formula, method, result
P6/mmm TaB2 (10-11)/P6322 CaTa4O11 (10-12) stack, r2SCAN+rVV10, minimum interfacial distance 2.05 Å
P21/m TaSe3(10-1) on R-3m Ge4As2Te7(0001), r2SCAN+rVV10, minimum interfacial distance 3.49 Å; dipole potential step across the interface 0.568 eV
Pm-3m TiRe (100)/C2/c LuNbO4 (110) stack, r2SCAN+rVV10, minimum interfacial distance 2.01 Å; dipole potential step across the interface 1.92 eV
"Fm-3m Al (110)/P-4m2 AlInAs2 (100) [zincblende (110)] stack, fit 3", r2SCAN+rVV10, minimum interfacial distance 2.45 Å; dipole potential step across the interface -0.457 eV
Fm-3m NbN (100)/Pnma PrScO3 (100) stack, r2SCAN+rVV10, minimum interfacial distance 2.05 Å; dipole potential step across the interface 0.168 eV
Fm-3m CoSi2 (110)/I-42d CaGeN2 (110) stack, r2SCAN+rVV10, minimum interfacial distance 1.75 Å; dipole potential step across the interface 1.85 eV
I4/m Hf5Te4 (110)/F-43m AlP (110) stack, r2SCAN+rVV10, minimum interfacial distance 2.58 Å; dipole potential step across the interface -1.22 eV
P-4m2 CdZnTe2 (100) [zincblende (110)]/Fd-3m C (110) stack, r2SCAN+rVV10, minimum interfacial distance 2.02 Å
I4/mmm ZrAl3(001) on Fm-3m Na2Se(111), r2SCAN+rVV10, minimum interfacial distance 2.85 Å; dipole potential step across the interface 2.10 eV
Fm-3m Ag (100)/P4/nmm CaHBr (001) stack, r2SCAN+rVV10, minimum interfacial distance 3.11 Å; dipole potential step across the interface 0.671 eV
Fm-3m Ag (110)/Pn-3m Ag2O (110) stack, r2SCAN+rVV10, minimum interfacial distance 2.26 Å; dipole potential step across the interface -0.825 eV
Im-3m Fe (110)/R-3m Ba3As2O8 (01-12) stack, r2SCAN+rVV10, minimum interfacial distance 2.03 Å; dipole potential step across the interface 2.41 eV
P3121 IrGe4 (0001)/P63/mmc MoS2 (0001) stack, r2SCAN+rVV10, minimum interfacial distance 2.40 Å; dipole potential step across the interface -0.134 eV
Fm-3m Cu (111)/I4/mmm Ba2PbO4 (001) stack, r2SCAN+rVV10, minimum interfacial distance 1.97 Å; dipole potential step across the interface 2.55 eV
Fm-3m ScB12(110) on R-3 BiI3(01-12), r2SCAN+rVV10, minimum interfacial distance 2.23 Å; dipole potential step across the interface -1.11 eV
I41md NbAs (101)/I41/amd GdVO4 (100) stack, r2SCAN+rVV10, minimum interfacial distance 2.04 Å; dipole potential step across the interface -0.0555 eV